DFT results

KNbS2 (No. 194), carriers: electrons | a calculation of masses (PBEsol's bands fitted to HSE06's, without spin-orbit coupling) | least vertical distance from the electrons' band to the next, near its edge, in HSE06: 0.00 eV
RbHg2AsBr2 (No. 115), carriers: electrons | a calculation of masses (PBEsol's bands fitted to HSE06's, with spin-orbit coupling) | least vertical distance from the electrons' band to the next, near its edge, in HSE06: 2.25 eV | least vertical distance from the electrons' band to the next, near its edge, in HSE06, up to 5 eV: 2.25 eV
Sr3SnSeS3 (Cm), carriers: both | a calculation of masses (PBEsol's bands fitted to HSE06's, with spin-orbit coupling) | least vertical distance from the electrons' band to the next, near its edge, in HSE06: 0.27 eV | mean hole mass in HSE06: 0.24 mₑ | hole mass in HSE06, in the lightest direction: 0.11 mₑ | hole mass in HSE06, in the heaviest direction: 5.10 mₑ | density-of-states mass of the holes in HSE06: 0.67 mₑ | assured density-of-states mass of the holes in HSE06: 0.67 mₑ
ZrSeS2 (No. 6), carriers: electrons | a calculation of masses (PBEsol's bands fitted to HSE06's, with spin-orbit coupling) | least vertical distance from the electrons' band to the next, near its edge, in HSE06: 0.63 eV